DFT results

| compound | symmetry | system | expt. | theory | result |
|---|---|---|---|---|---|
| BaLa2O2 | I4/mmm | (101) surface, 12.2 Å film | - | DFT (r2SCAN) | mean nearest-neighbor separation 2.678 Å; vertical distance between the film's topmost and bottommost nuclei 10.50 Å; shortest interatomic distance 2.276 Å |
| FeRuP2 | C2 | - | - | vdW-DF2 | V/N 14.1 Å³ per atom |
| BaCa₂Mg₂Sn₂ | R3̄m | - | - | DFT (PBEsol) | C33 52.31 GPa; C44 25.32 GPa; Poisson's ratio (Hill) 0.203; polycrystalline longitudinal sound velocity 4.054 km/s; aggregate shear-wave velocity V_S 2.475 km/s; Debye temperature (elastic) 261.7 K |
| Ag₂Pd₃Pt (1 0 0) | P2₁/m | 7.9-Å-thick slab | - | DFT (r2SCAN) | E_surf 1.58 J m-2 |
| magnesium orthogermanate | Pbam | - | Mg2GeO4 (spinel, Fd-3m): optical gap 5.1 eV (film, spectroscopic ellipsometry) | hybrid DFT (HSE06) | computed width of the largest electronic gap close to E_F 5.412 eV; computed energy of the lowest unoccupied state relative to the highest occupied state 5.412 eV |
| Hf₂NiPdTi₂ | Pmn2₁ | - | - | DFT (PBEsol) | V/N 17.0 Å³ per atom |
| MoTe₈TiW₂ | P3m1 | substitutional Nb on the W site (site 1 of 2), on 1 of 6 sublattice sites | - | r2SCAN+rVV10 | N(E) within ~0.4 eV of E_F 0.324 states/eV per atom |
| IrAl5 | I4/mcm | neutral Kr interstitial, 24-atom cell | - | DFT (r2SCAN) | N(E) within ~0.4 eV of E_F 0.229 states/eV per atom |